Calculated properties

DFT (r2SCAN) predicts that LiRuGe [I4/mmm] has a mass density of 6.34 g/cm3, a cohesive energy (E_coh) of 4.11 eV/atom and a total density of states (TDOS) at E_F of 0.48 per eV per atom.
DFT-PBE predicts that Fe6SiP2 [P-6] has a mass density of 6.95 g/cm3, a cohesive energy (E_coh) of 4.96 eV/atom and a total density of states (TDOS) at E_F of 0.93 per eV per atom.